Relaxed structures from a DFT study of the reaction Si-H + NH3 → Si-NH2 + H2 of one molecule with one Si-H bond in hydrogenated amorphous silicon, with 10% H (modelled as H12Si108)

They can include metastable forms, forms that only their symmetry keeps from distorting, and reference structures, such as a clean host or a free molecule. Many lattices were held, and may come from another functional. Learned potentials proposed many of the starting structures, and made any amorphous part.

A cell of the film with the gas or its products, at a minimum along the reaction's path (15 H, 1 N and 108 Si atoms), relaxed in r2SCAN+rVV10:
124
Lattice="12.8895 0.1706 -0.2173 0.1676 13.565 -0.2378 -0.2162 -0.2357 13.3633" pbc="T T T"
H 12.074 3.493 -0.179
Si 12.451 2.055 -0.089
Si 4.12 9.123 0.171
Si 11.585 10.666 0.227
Si 4.86 13.217 0.215
Si 6.306 6.156 0.394
Si 8.57 5.302 0.589
H 11.151 7.144 0.653
Si 9.67 7.359 0.682
Si 0.96 11.094 0.717
H 11.338 13.441 1.086
Si 3.269 3.345 1.244
Si 7.29 9.918 1.224
Si 8.63 13.316 1.249
H 1.931 4.011 1.298
Si 6.627 12.124 1.359
Si 5.754 8.172 1.52
Si 7.217 1.816 1.763
Si 4.88 4.953 1.803
Si 12.045 0.964 1.892
Si 2.829 10.064 1.905
Si 3.249 13.382 1.933
Si 1.023 12.862 2.202
Si 9.158 9.039 2.311
Si 8.268 3.79 2.362
Si 10.955 10.54 2.549
Si 3.472 1.852 3.042
H 11.027 6.599 2.98
Si 9.742 12.581 3.197
H 12.862 4.701 3.274
Si 3.621 6.169 3.301
Si 3.953 11.673 3.337
Si 2.594 8.218 3.414
Si 6.499 4.748 3.539
Si 5.693 1.42 3.631
Si 6.09 12.571 3.569
Si 10.77 1.04 3.804
Si 4.988 8.149 3.773
Si 9.445 2.889 4.158
Si 10.596 6.755 4.402
Si 8.705 8.153 4.426
Si 12.491 10.375 4.421
Si 0.744 12.281 4.499
Si 6.736 6.875 4.647
Si 8.05 12.004 4.751
Si 0.497 4.628 4.892
Si 2.811 4.728 5.055
Si 5.994 3.202 5.222
Si 2.803 2.321 5.25
Si 1.172 8.41 5.277
Si 2.905 12.044 5.349
Si 10.178 4.701 5.394
Si 12.236 0.696 5.504
Si 12.593 6.833 5.586
Si 7.982 2.192 5.846
Si 8.705 10.041 5.886
Si 0.577 2.555 6.016
H 11.319 4.225 6.238
Si 11.023 10.688 6.234
Si 7.649 0.051 6.664
Si 3.442 0.505 6.72
Si 6.829 6.318 6.909
Si 11.451 12.938 6.926
Si 3.4 10.42 6.955
Si 3.322 5.652 7.15
Si 2.846 8.111 7.067
Si 5.376 4.505 7.178
Si 8.896 5.274 7.203
Si 5.533 -0.027 7.71
Si 8.412 3.143 7.891
Si 12.209 7.293 7.891
Si 7.449 10.09 7.936
Si 12.209 9.644 7.951
Si 5.352 11.273 8.068
Si 9.49 13.35 8.068
Si 1.369 10.702 8.239
Si 0.894 2.915 8.336
Si 6.745 7.944 8.626
Si 0.431 12.789 8.595
Si 1.994 0.865 8.681
Si 10.257 6.265 8.777
Si 6.366 3.354 8.979
Si 2.246 4.714 9.122
Si 9.811 1.899 9.205
Si 9.027 11.335 9.296
Si 2.664 8.001 9.477
Si 11.905 2.951 9.585
Si 5.592 1.212 9.71
Si 0.897 6.521 9.76
Si 11.185 10.476 9.908
Si 8.376 6.957 9.954
Si 4.947 7.648 10.145
Si 4.428 11.041 10.231
Si 2.292 10.127 10.265
Si 7.33 4.881 10.488
Si 12.403 12.485 10.477
Si 3.372 1.013 10.633
Si 10.966 4.933 10.607
H 12.499 2.084 10.651
Si 3.506 4.603 11.313
Si 9.063 1.772 11.387
Si 12.321 6.785 11.404
Si 8.174 11.869 11.397
Si 7.047 0.515 11.462
Si 5.482 5.798 11.472
Si 5.206 9.422 11.628
Si 3.494 12.612 11.598
H 0.723 3.828 11.717
Si 11.106 8.906 11.703
H 1.197 3.266 11.856
Si 9.049 4.089 11.874
Si 8.925 8.105 11.933
Si 1.397 11.55 11.931
Si 10.887 0.402 11.999
Si 7.384 9.824 12.288
Si 3.766 2.538 12.398
N 2.577 5.495 12.462
H 2.695 6.492 12.605
H 1.698 5.171 12.843
H 0.061 6.348 12.947
Si 9.927 12.328 12.928
H 2.811 8.004 13.028
Si 5.686 1.363 13.202
H 0.802 1.498 13.196

A cell of the film after the reaction, with the volatile product taken out (13 H, 1 N and 108 Si atoms), relaxed in r2SCAN+rVV10:
122
Lattice="12.8895 0.1706 -0.2173 0.1676 13.565 -0.2378 -0.2162 -0.2357 13.3633" pbc="T T T"
H 12.095 3.533 -0.211
Si 12.478 2.095 -0.115
Si 4.112 9.062 0.161
Si 11.587 10.678 0.223
Si 4.873 13.214 0.212
Si 6.295 6.16 0.399
Si 8.563 5.31 0.59
H 11.148 7.141 0.648
Si 9.668 7.365 0.68
Si 0.962 11.1 0.713
H 11.363 13.493 1.065
Si 7.297 9.922 1.225
Si 8.641 13.324 1.246
Si 3.274 3.335 1.254
H 1.928 3.976 1.347
Si 6.642 12.129 1.361
Si 5.764 8.178 1.531
Si 7.221 1.82 1.763
Si 4.88 4.949 1.812
Si 12.081 1.003 1.878
Si 2.825 10.039 1.882
Si 3.267 13.373 1.933
Si 1.036 12.872 2.193
Si 9.165 9.045 2.31
Si 8.271 3.794 2.363
Si 10.961 10.547 2.546
Si 3.493 1.841 3.047
H 11.032 6.604 2.977
Si 9.756 12.592 3.193
H 12.873 4.714 3.277
Si 3.624 6.168 3.308
Si 3.967 11.649 3.321
Si 2.591 8.212 3.413
Si 6.504 4.749 3.543
Si 5.711 1.415 3.64
Si 6.102 12.566 3.573
Si 10.79 1.053 3.787
Si 4.987 8.151 3.781
Si 9.454 2.893 4.157
Si 10.599 6.76 4.399
Si 8.709 8.159 4.424
Si 12.499 10.382 4.417
Si 0.754 12.288 4.491
Si 6.74 6.878 4.649
Si 8.068 12.015 4.755
Si 0.504 4.636 4.896
Si 2.82 4.726 5.059
Si 2.81 2.319 5.248
Si 6.014 3.201 5.228
Si 1.173 8.414 5.277
Si 2.917 12.038 5.334
Si 10.183 4.707 5.392
Si 12.243 0.701 5.496
Si 12.592 6.84 5.588
Si 8.005 2.2 5.861
Si 8.713 10.047 5.885
Si 0.583 2.557 6.008
H 11.327 4.231 6.233
Si 11.029 10.697 6.228
Si 7.663 0.059 6.674
Si 3.452 0.502 6.713
Si 6.837 6.316 6.909
Si 11.457 12.946 6.919
Si 3.406 10.421 6.951
Si 3.338 5.652 7.15
Si 2.851 8.113 7.065
Si 5.39 4.498 7.181
Si 8.905 5.279 7.205
Si 5.542 -0.027 7.71
Si 8.454 3.144 7.909
Si 12.196 7.308 7.89
Si 12.212 9.656 7.949
Si 7.456 10.092 7.935
Si 5.357 11.272 8.067
Si 9.507 13.365 8.08
Si 1.375 10.708 8.234
Si 0.904 2.917 8.326
Si 6.742 7.943 8.623
Si 0.438 12.796 8.586
Si 2.003 0.865 8.673
Si 10.247 6.279 8.785
Si 6.391 3.349 8.98
Si 2.242 4.717 9.109
Si 9.861 1.905 9.239
Si 9.032 11.344 9.295
Si 2.659 8.003 9.473
Si 11.96 2.994 9.627
Si 5.6 1.214 9.709
Si 0.888 6.525 9.749
Si 11.188 10.493 9.904
Si 8.357 6.955 9.966
Si 4.94 7.641 10.135
Si 4.431 11.029 10.23
Si 2.29 10.129 10.261
Si 7.295 4.885 10.513
Si 12.41 12.501 10.47
Si 3.377 1 10.629
Si 10.968 4.959 10.617
H 12.64 2.218 10.718
Si 3.454 4.566 11.306
Si 9.065 1.784 11.401
Si 12.317 6.813 11.402
Si 8.181 11.873 11.399
Si 7.055 0.52 11.46
Si 5.421 5.796 11.489
Si 5.2 9.405 11.629
Si 3.505 12.601 11.597
Si 11.101 8.925 11.696
Si 9.043 4.103 11.877
Si 8.924 8.115 11.933
Si 1.4 11.555 11.927
Si 10.901 0.423 11.997
Si 7.379 9.828 12.287
Si 3.753 2.516 12.401
N 2.39 5.306 12.457
H 2.285 6.313 12.522
H 1.528 4.843 12.73
H 0.06 6.403 12.948
Si 9.939 12.342 12.925
H 2.885 7.845 13.03
H 0.826 1.558 13.14
Si 5.69 1.365 13.199

A cell of the film with the gas or its products, at a minimum along the reaction's path (15 H, 1 N and 108 Si atoms), relaxed in r2SCAN+rVV10:
124
Lattice="13.5731 0.2809 -0.1255 0.2768 13.2642 -0.0296 -0.1275 -0.0315 12.9481" pbc="T T T"
Si 2.975 10.066 0.046
Si 12.794 11.488 -0.002
H 11.331 0.956 0.119
Si 0.37 1.518 0.052
H 12.383 10.064 0.182
Si 1.547 3.46 0.306
Si 7.28 3.302 0.441
Si 10.79 2.263 0.59
H 11.894 3.256 0.67
H 12.557 7.964 0.695
Si 8.68 8.577 0.996
Si 6.812 7.169 1.067
Si 9.039 12.625 1.144
Si 3.406 2.28 1.213
Si 0.379 7.291 1.191
Si 7.622 10.682 1.292
Si 7.167 1.084 1.351
Si 0.878 5.101 1.847
Si 3.148 5.708 1.837
H 11.859 5.975 1.794
Si 7.442 5.043 1.948
Si 3.027 11.316 2.072
H 12.379 9.625 2.214
Si 12.872 12.342 2.178
Si 0.241 0.79 2.354
Si 2.645 0.432 2.458
H 10 10.313 2.506
Si 10.438 1.877 2.822
Si 10.166 8.784 2.842
Si 3.948 3.84 2.904
Si 10.56 12.783 2.874
Si 11.098 6.472 2.982
Si 1.313 8.483 3.001
Si 5.779 8 3.057
N 11.939 9.406 3.115
Si 3.473 7.525 3.213
Si 1.047 10.795 3.26
Si 9.307 5.136 3.426
Si 6.571 10.187 3.378
Si 6.571 0.69 3.581
H 12.561 8.747 3.61
H 11.902 10.284 3.644
Si 12.58 2.407 3.736
Si 5.984 4.499 3.695
Si 4.478 11 3.864
Si 0.262 4.14 3.988
Si 4.632 13.31 4.111
Si 9.128 2.981 4.387
Si 8.819 12.727 4.542
Si 6.847 2.683 4.769
Si 2.52 3.999 4.815
Si 12.569 6.149 4.829
Si 6.36 6.528 4.803
Si 0.671 7.451 4.999
Si 8.635 6.57 5.129
Si 9.463 8.809 5.076
Si 2.746 6.433 5.196
Si 7.929 10.599 5.273
Si 1.213 11.05 5.622
Si 9.637 1.165 5.83
Si 11.979 1.417 5.844
Si 3.473 10.315 5.886
Si 4.439 0.616 6.399
Si 0.138 9.122 6.542
Si 3.043 2.543 6.629
Si 11.352 8.948 6.558
Si 3.574 8.052 6.666
Si 0.373 12.994 6.741
Si 5.604 7.104 6.887
Si 6.204 2.103 7.012
Si 11.659 6.643 6.98
Si 9.449 5.872 7.168
Si 6.832 10.732 7.408
Si 4.607 11.7 7.439
Si 8.41 1.757 7.731
Si 1.376 1.485 7.777
Si 11.573 2.571 7.888
Si 4.53 3.358 8.223
Si 9.57 3.752 8.25
Si 6.599 8.587 8.352
Si 8.73 7.64 8.548
Si 10.244 9.492 8.541
Si 4.806 5.666 8.572
Si 0.9 8.402 8.747
Si 13.437 12.677 8.821
Si 3.178 7.527 8.905
Si 8.631 11.237 8.851
Si -0.025 2.816 9.095
Si 12.794 7.094 9.062
Si 8.949 0.223 9.396
Si 3.311 11.516 9.419
Si 11.29 0.788 9.509
Si 1.672 0.168 9.645
Si 1.113 10.551 9.695
Si 0.265 4.91 10.075
Si 4.971 8.502 10.196
Si 6.37 5.524 10.403
Si 11.341 8.552 10.397
Si 3.958 2.891 10.527
Si 9.769 4.484 10.492
Si 8.52 6.444 10.513
Si 12.527 2.188 10.945
Si 7.604 1.38 10.979
Si 8.322 10.378 11.023
H 12.35 9.417 11.073
Si 6.174 3.353 11.198
Si 11.991 4.466 11.211
H 1.182 8.159 11.244
Si 2.274 4.45 11.322
Si 4.406 10.479 11.264
H 9.479 11.12 11.621
Si 9.291 8.287 11.697
Si 1.815 0.159 11.938
Si 5.432 6.947 11.968
Si 1.169 11.235 11.965
Si 3.933 1.154 12.132
Si 9.011 2.893 12.082
H 11.632 12.082 12.074
Si 6.442 11.15 12.204
Si 6.068 0.204 12.359
Si 3.323 6.172 12.521
H 11.97 5.047 12.588
Si 1.837 7.94 12.58
H 9.525 12.672 12.738

A cell of the film with the gas or its products, at a minimum along the reaction's path (15 H, 1 N and 108 Si atoms), relaxed in r2SCAN+rVV10:
124
Lattice="13.5731 0.2809 -0.1255 0.2768 13.2642 -0.0296 -0.1275 -0.0315 12.9481" pbc="T T T"
H 12.336 10.154 -0.02
Si 12.812 11.563 -0.032
Si 0.402 1.499 0.071
Si 2.992 10.05 0.071
H 11.365 1.01 0.188
Si 1.582 3.439 0.327
Si 7.304 3.309 0.456
H 12.557 7.802 0.54
Si 10.83 2.33 0.622
H 11.943 3.311 0.678
Si 8.79 8.589 1.028
Si 0.369 7.235 1.15
Si 6.884 7.188 1.115
Si 3.43 2.26 1.244
Si 9.075 12.69 1.157
Si 7.693 10.702 1.31
Si 7.171 1.1 1.377
H 12.081 9.497 1.671
H 11.922 5.664 1.804
Si 0.924 5.077 1.868
Si 3.179 5.714 1.864
Si 7.472 5.036 1.973
Si 3.002 11.287 2.104
Si 12.827 12.298 2.202
Si 0.236 0.74 2.365
Si 2.643 0.411 2.485
N 11.581 9.48 2.553
Si 10.332 8.303 2.806
Si 10.467 1.979 2.853
Si 3.979 3.838 2.923
H 10.013 10.612 2.883
Si 10.581 12.921 2.902
Si 11.206 6.157 3.014
Si 1.196 8.459 2.974
Si 5.765 8.009 3.066
H 9.295 10.639 3.123
Si 3.429 7.563 3.217
H 12.224 9.608 3.33
Si 0.996 10.762 3.267
Si 6.588 10.19 3.382
Si 9.289 5.069 3.506
Si 6.568 0.695 3.605
Si 6.006 4.503 3.718
Si 12.628 2.392 3.76
Si 4.487 10.993 3.876
Si 0.343 4.096 4.022
Si 4.635 13.301 4.132
Si 9.116 2.954 4.468
Si 8.832 12.766 4.567
Si 6.835 2.676 4.802
Si 6.376 6.541 4.811
Si 2.583 4.01 4.85
Si 12.626 6.064 4.888
Si 0.631 7.445 4.973
Si 9.556 8.761 5.006
Si 2.729 6.459 5.205
Si 8.654 6.565 5.159
Si 7.998 10.573 5.254
Si 1.226 11.028 5.625
Si 9.661 1.154 5.886
Si 12.005 1.407 5.865
Si 3.492 10.307 5.902
Si 4.465 0.602 6.423
Si 11.391 8.916 6.541
Si 0.16 9.102 6.543
Si 3.077 2.537 6.657
Si 3.589 8.048 6.684
Si 0.396 12.976 6.752
Si 5.619 7.098 6.9
Si 6.224 2.09 7.047
Si 11.678 6.613 7.002
Si 9.464 5.856 7.192
Si 6.885 10.711 7.4
Si 4.647 11.681 7.45
Si 1.404 1.466 7.785
Si 8.432 1.754 7.776
Si 11.606 2.566 7.908
Si 4.558 3.35 8.256
Si 9.599 3.743 8.28
Si 6.625 8.577 8.361
Si 10.278 9.474 8.523
Si 4.841 5.659 8.595
Si 8.755 7.634 8.56
Si 0.934 8.387 8.747
Si 13.473 12.665 8.836
Si 3.212 7.518 8.928
Si 8.674 11.225 8.856
Si 0.012 2.797 9.114
Si 12.837 7.068 9.066
Si 8.984 0.211 9.426
Si 3.355 11.499 9.439
Si 11.326 0.779 9.527
Si 1.713 0.152 9.652
Si 1.151 10.537 9.706
Si 0.32 4.894 10.084
Si 5.007 8.496 10.219
Si 6.412 5.525 10.426
Si 11.385 8.534 10.378
Si 9.809 4.489 10.514
Si 8.561 6.447 10.532
Si 3.995 2.886 10.556
Si 7.644 1.372 11.012
Si 12.559 2.178 10.967
H 12.404 9.395 11.037
Si 8.377 10.383 11.036
Si 6.211 3.35 11.213
Si 12.038 4.464 11.215
H 1.244 8.137 11.241
Si 4.44 10.465 11.297
Si 2.321 4.447 11.355
H 9.521 11.138 11.643
Si 9.351 8.289 11.706
Si 1.854 0.155 11.945
Si 5.499 6.953 12.002
Si 1.207 11.237 11.975
H 11.731 12.272 12.039
Si 9.042 2.905 12.103
Si 3.966 1.147 12.156
Si 6.49 11.136 12.221
Si 6.098 0.195 12.384
H 12.028 5.066 12.581
Si 3.381 6.171 12.552
Si 1.871 7.916 12.591
H 9.553 12.742 12.747

A cell of the film after the reaction, with the volatile product taken out (13 H, 1 N and 108 Si atoms), relaxed in r2SCAN+rVV10:
122
Lattice="13.5731 0.2809 -0.1255 0.2768 13.2642 -0.0296 -0.1275 -0.0315 12.9481" pbc="T T T"
H 12.36 10.163 -0.027
Si 12.84 11.571 -0.046
Si 0.417 1.501 0.067
Si 3.004 10.045 0.074
H 11.383 0.984 0.169
Si 1.588 3.444 0.324
Si 7.321 3.284 0.46
Si 10.829 2.289 0.625
H 12.533 7.85 0.571
H 11.927 3.288 0.707
Si 8.76 8.58 1.028
Si 6.866 7.17 1.12
Si 3.439 2.266 1.243
Si 0.347 7.255 1.155
Si 9.105 12.62 1.174
Si 7.687 10.681 1.339
Si 7.213 1.063 1.376
H 11.942 9.685 1.676
H 11.922 5.803 1.811
Si 0.909 5.085 1.859
Si 3.167 5.718 1.866
Si 7.478 5.02 1.973
Si 3.013 11.281 2.106
Si 12.874 12.319 2.181
Si 0.267 0.758 2.366
Si 2.67 0.409 2.481
N 11.418 9.692 2.548
Si 10.454 1.885 2.848
Si 10.274 8.427 2.817
Si 3.973 3.844 2.926
Si 10.623 12.806 2.9
Si 11.186 6.27 3.019
Si 1.173 8.465 2.983
Si 5.751 7.99 3.074
Si 3.409 7.565 3.222
H 12.048 9.87 3.327
Si 1.005 10.764 3.269
Si 6.582 10.166 3.394
Si 9.316 5.069 3.482
Si 6.606 0.662 3.604
Si 6.012 4.481 3.718
Si 12.614 2.382 3.75
Si 4.488 10.982 3.882
Si 0.313 4.102 4.01
Si 4.662 13.29 4.128
Si 9.144 2.94 4.444
Si 8.867 12.697 4.555
Si 6.863 2.655 4.794
Si 2.562 4.008 4.845
Si 6.377 6.519 4.813
Si 12.611 6.081 4.883
Si 0.625 7.45 4.983
Si 9.538 8.781 5.021
Si 8.659 6.555 5.141
Si 2.718 6.455 5.209
Si 7.983 10.559 5.255
Si 1.23 11.029 5.627
Si 9.673 1.123 5.866
Si 12.013 1.397 5.862
Si 3.493 10.3 5.907
Si 4.471 0.6 6.415
Si 11.387 8.922 6.545
Si 0.158 9.108 6.549
Si 3.082 2.537 6.649
Si 3.592 8.038 6.685
Si 0.41 12.977 6.753
Si 5.622 7.087 6.901
Si 6.234 2.079 7.038
Si 11.675 6.619 7.002
Si 9.463 5.853 7.185
Si 6.882 10.705 7.404
Si 4.65 11.679 7.449
Si 1.416 1.467 7.788
Si 8.442 1.733 7.758
Si 11.61 2.557 7.903
Si 4.57 3.343 8.249
Si 9.6 3.731 8.265
Si 6.625 8.57 8.363
Si 10.275 9.466 8.531
Si 4.846 5.651 8.599
Si 8.754 7.623 8.563
Si 0.937 8.386 8.751
Si 13.489 12.665 8.837
Si 3.215 7.512 8.93
Si 8.671 11.216 8.859
Si 0.015 2.793 9.113
Si 12.838 7.066 9.068
Si 8.992 0.2 9.42
Si 3.368 11.498 9.441
Si 11.334 0.772 9.524
Si 1.728 0.153 9.655
Si 1.165 10.536 9.705
Si 0.317 4.889 10.087
Si 5.01 8.489 10.22
Si 6.412 5.516 10.435
Si 11.386 8.528 10.383
Si 9.81 4.472 10.504
Si 8.564 6.433 10.535
Si 4.004 2.881 10.554
Si 7.652 1.359 11.006
Si 12.565 2.171 10.968
H 12.401 9.391 11.046
Si 8.376 10.367 11.036
Si 6.221 3.338 11.218
Si 12.035 4.453 11.217
H 1.233 8.146 11.245
Si 2.327 4.445 11.35
Si 4.453 10.459 11.302
H 9.534 11.115 11.626
Si 9.351 8.277 11.71
Si 1.872 0.158 11.947
Si 5.49 6.946 12.005
Si 1.232 11.24 11.969
H 11.759 12.282 12.027
Si 9.053 2.885 12.099
Si 3.985 1.147 12.162
Si 6.503 11.125 12.236
Si 6.115 0.183 12.385
H 12.011 5.046 12.587
Si 3.367 6.176 12.553
Si 1.857 7.923 12.595
H 9.584 12.647 12.765

A cell of the film with the gas or its products, at a minimum along the reaction's path (15 H, 1 N and 108 Si atoms), relaxed in r2SCAN+rVV10:
124
Lattice="13.0923 -0.1068 0.4186 -0.1023 13.1515 -0.1951 0.4196 -0.1973 13.6696" pbc="T T T"
H 2.608 1.477 0.062
H 3.61 3.221 0.318
Si 12.491 0.745 0.416
Si 9.282 2.616 0.4
Si 2.156 5.91 0.361
Si 12.364 4.614 0.596
Si 4.59 8.404 0.642
Si 8.939 10.193 0.552
H 5.773 1.284 0.741
Si 5.026 10.703 0.66
Si 9.488 12.437 0.954
N 6.593 0.76 1.065
H 6.188 12.954 1.108
Si 11.443 2.6 1.381
Si 3.672 4.285 1.368
Si 5.978 4.995 1.352
Si 0.242 6.239 1.711
Si 3.173 11.676 1.717
Si 11.74 12.251 1.743
H 6.934 1.188 1.937
Si 7.978 3.836 1.909
Si 6.935 10.509 1.856
Si 9.399 5.753 2.046
Si 7.9 7.497 1.963
Si 12.969 10.139 1.957
Si 9.771 8.907 2.303
Si 11.971 8.113 2.61
Si 4.393 7.863 2.925
Si 8.215 12.105 2.881
Si 1.522 10.716 3.127
Si 3.386 0.562 3.163
Si 6.207 6.455 3.17
Si 2.891 2.958 3.303
Si 11.749 2.485 3.721
Si 5.913 9.443 3.729
Si 12.191 0.154 4.048
Si 0.848 5.915 3.987
Si 1.274 12.901 3.971
Si 7.87 2.867 4.094
Si 9.37 10.462 4.066
Si 0.668 3.544 4.234
Si 10.097 5.935 4.365
Si 7.456 0.571 4.517
Si 2.817 7.275 4.561
Si 5.125 0.071 4.829
Si 12.055 7.213 4.799
Si 9.992 3.65 4.875
Si 1.667 9.271 4.995
Si 7.802 9.117 5.162
Si 4.983 10.956 5.286
Si 10.717 11.977 5.272
Si 3.902 3.254 5.413
Si 6.266 3.753 5.546
Si 6.441 6.046 5.455
Si 8.582 7.039 5.885
Si 2.044 12.745 6.156
Si 8.873 -0.018 6.313
Si 4.382 6.776 6.406
Si 2.938 10.609 6.385
Si 3.958 1.148 6.531
Si 12.734 8.678 6.527
Si 6.501 10.097 6.831
Si 12.977 3.265 6.966
Si 10.62 3.48 7.105
Si 3.201 4.814 7.055
Si 11.705 10.795 7.054
Si 0.194 12.489 7.483
Si 9.049 1.855 7.712
Si 7.018 3.16 7.691
Si 7.983 11.608 7.706
Si 0.951 5.149 7.777
Si 5.516 8.266 7.984
Si 9.29 7.826 8.127
Si 9.737 10.185 8.271
Si 5.23 1.838 8.393
Si 13.081 7.182 8.4
Si 13.083 1.48 8.496
Si 2.521 10.109 8.693
H 4.588 6.139 8.817
Si 3.674 3.467 8.929
H 7.559 12.442 8.86
Si 10.353 4.629 9.158
Si 7.307 7.176 9.245
H 5.381 11.977 9.358
H 5.545 0.863 9.467
Si 1.701 2.36 9.483
Si 6.867 4.85 9.488
Si 10.987 6.835 9.484
Si 1.124 11.811 9.49
Si 1.414 8.199 9.612
Si 4.367 9.204 9.744
Si 9.232 1.501 9.993
Si 4.559 5.33 10.094
Si 0.803 4.422 10.15
Si 11.572 1.438 10.29
H 7.171 10.725 10.44
Si 5.699 10.954 10.39
H 3.754 0.253 10.496
Si 10.081 10.701 10.521
Si 8.639 3.79 10.562
Si 2.296 0.495 10.71
Si 11.68 3.662 10.842
Si 3.389 7.355 10.817
Si 12.354 10.988 11.123
Si 9.366 12.864 11.327
Si 7.407 7.829 11.599
H 6.334 8.864 11.764
Si 13.128 8.892 11.836
Si 11.191 7.494 11.905
Si 9.409 9.013 12.07
Si 11.759 -0.072 12.163
Si 9.98 4.059 12.445
Si 1.547 4.384 12.398
Si 4.887 11.673 12.416
H 7.344 1.43 12.519
H 2.191 3.038 12.482
H 5.28 -0.024 12.817
Si 2.013 0.467 13
Si 3.106 7.76 13.105
Si 1.458 9.457 13.24
Si 2.677 11.469 13.193
Si 8.386 0.662 13.345
Si 10.978 5.774 13.608
Si 6.891 6.836 13.76

A cell of the film with the gas or its products, at a minimum along the reaction's path (15 H, 1 N and 108 Si atoms), relaxed in r2SCAN+rVV10:
124
Lattice="13.0923 -0.1068 0.4186 -0.1023 13.1515 -0.1951 0.4196 -0.1973 13.6696" pbc="T T T"
H 2.612 1.439 0.079
Si 6.483 7.005 0.118
H 3.608 3.183 0.348
Si 12.502 0.743 0.401
Si 2.195 5.882 0.39
Si 9.371 2.598 0.463
N 6.805 0.772 0.58
Si 12.409 4.627 0.619
Si 8.941 10.074 0.585
H 6.156 -0.005 0.656
Si 4.604 8.386 0.661
Si 5.038 10.688 0.654
Si 9.629 12.231 1.13
H 6.641 1.446 1.323
Si 11.525 2.611 1.422
Si 3.7 4.248 1.389
Si 6.003 4.954 1.365
Si 0.282 6.239 1.74
Si 3.197 11.659 1.722
Si 11.876 12.239 1.78
Si 7.999 3.796 1.927
Si 6.934 10.491 1.854
Si 7.907 7.457 2.003
Si 13.019 10.098 1.994
Si 9.412 5.717 2.072
Si 9.78 8.849 2.362
Si 11.992 8.093 2.651
Si 4.41 7.83 2.943
Si 8.176 12.076 2.918
Si 3.41 0.542 3.171
Si 6.212 6.407 3.192
Si 1.571 10.691 3.155
Si 2.924 2.936 3.328
Si 5.935 9.411 3.738
Si 11.797 2.468 3.757
Si 0.875 5.897 4.013
Si 1.315 12.874 4.002
Si 12.236 0.138 4.094
Si 7.897 2.848 4.109
Si 9.367 10.444 4.092
Si 0.709 3.529 4.265
Si 10.121 5.904 4.392
Si 7.464 0.568 4.522
Si 2.841 7.252 4.588
Si 5.143 0.046 4.835
Si 12.076 7.185 4.833
Si 10.019 3.617 4.9
Si 1.693 9.248 5.024
Si 7.811 9.087 5.186
Si 5.005 10.929 5.295
Si 10.728 11.956 5.289
Si 3.933 3.227 5.436
Si 6.461 6.017 5.479
Si 6.298 3.727 5.572
Si 8.601 7.014 5.906
Si 2.076 12.717 6.187
Si 8.878 -0.039 6.322
Si 4.404 6.748 6.428
Si 2.966 10.581 6.411
Si 3.989 1.12 6.549
Si 12.755 8.661 6.552
Si 6.514 10.073 6.852
Si 13.011 3.253 6.986
Si 10.645 3.437 7.133
Si 3.23 4.785 7.078
Si 11.718 10.78 7.075
Si 0.215 12.468 7.5
Si 9.063 1.817 7.742
Si 7.046 3.135 7.717
Si 7.997 11.587 7.72
Si 0.981 5.132 7.801
Si 5.532 8.238 8
Si 9.307 7.814 8.15
Si 9.753 10.175 8.303
Si 5.26 1.806 8.412
Si 13.103 7.162 8.422
Si 13.133 1.467 8.497
Si 2.538 10.081 8.716
H 4.619 6.108 8.838
H 7.571 12.423 8.873
Si 3.709 3.439 8.951
Si 10.377 4.608 9.175
Si 7.325 7.156 9.265
H 5.388 11.932 9.35
H 5.573 0.829 9.484
Si 1.735 2.339 9.505
Si 6.897 4.83 9.51
Si 11.003 6.813 9.496
Si 1.136 11.783 9.507
Si 1.427 8.177 9.64
Si 4.383 9.166 9.759
Si 9.275 1.487 10.03
Si 4.586 5.304 10.117
Si 0.85 4.407 10.172
Si 11.613 1.454 10.275
Si 5.706 10.92 10.393
H 3.774 0.213 10.497
H 7.179 10.7 10.457
Si 8.669 3.772 10.587
Si 10.077 10.693 10.561
Si 2.32 0.463 10.72
Si 3.404 7.324 10.836
Si 11.725 3.664 10.852
Si 12.36 10.97 11.142
Si 9.336 12.853 11.379
Si 7.415 7.797 11.623
H 5.693 2.65 11.759
H 6.349 8.839 11.79
Si 11.204 7.457 11.918
Si 13.131 8.871 11.862
Si 11.777 -0.058 12.123
Si 9.423 8.972 12.078
H 6.008 2.201 12.271
Si 1.585 4.368 12.421
Si 4.863 11.636 12.404
H 2.202 3.009 12.505
Si 10.027 4.003 12.464
H 5.209 -0.06 12.798
Si 2.027 0.428 13.005
Si 3.128 7.728 13.122
Si 2.672 11.423 13.204
Si 1.469 9.412 13.262
Si 10.991 5.737 13.632
Si 8.847 0.338 13.709
